Calculations on rubidium tin bromide (Pm-3m, no. 221) (ε$_{biax}$ = +1% in the (111) plane) with DFT-PBEsol yield an elastic strain energy of 0.401 meV/atom and a mean biaxial stress (tension positive) of 0.189 GPa. Calculations on ordered Hf$_{0.25}$Zr$_{0.75}$O$_{2}$ (Pmm2, no. 25) (-1.2% uniaxial deformation along [001]) with DFT-PBEsol yield an elastic strain energy of 1.740 meV/atom and a stress along the uniaxial loading direction (positive for tension) of -3.954 GPa. Calculations on Mg3MnO4 (C2/m) (-0.75% uniaxial strain along [001]) with rigid-ion Morse (force field) yield an elastic strain energy of 0.409 meV/atom and a stress along the uniaxial loading direction (positive for tension) of -1.776 GPa. With PET-OMat-S (machine-learned potential), we obtain for TaW$_{7}$ (P2/m, no. 10) (-0.75% uniaxial deformation along [001]) an elastic strain energy of 0.961 meV/atom and a stress along the uniaxial loading direction (positive for tension) of -2.523 GPa.